Computed values

orthorhombic intermetallic CaYPtCu (Amm2, #38)
functional: DFT (r2SCAN)
N(EF) including spin-orbit coupling: 0.66 per eV per atom
spin-orbit-corrected cohesive energy E_coh: 4.49 eV per atom